First-principles data

We ran optB88-vdW on W substituting for Si (site 1 of 3) in HP2-SiS2 in P21/c (1 in 12) and found that its total spin moment m_s of the cell is 2 Bohr magnetons and its largest local magnetic moment (spin contribution) is 1.244 Bohr magnetons.
We ran r²SCAN on a phosphorus-for-silicon substitution in orthorhombic Li₄Mg₂SiGe in Cmm2 (1 out of 4) (remark: doubtful: the moment doesn't fit the electron count, so bands are partly filled on this k-mesh) and found that its total spin moment m_s of the cell is 0.778 Bohr magnetons and its largest local magnetic moment (spin contribution) is 0.031 Bohr magnetons.
When Pd substituting for Ru in RuCoCu2 in P4/mmm (1 in 9) is calculated with r²SCAN (remark: doubtful), the total spin moment m_s of the cell is 26.47 Bohr magnetons.
When a neutral F interstitial in Ca4GeSe5 in I4 (30-atom cell) is calculated with GGA-PBEsol, the total spin moment m_s of the cell is 0.931 Bohr magnetons and the largest local magnetic moment (spin contribution) is 0.147 Bohr magnetons.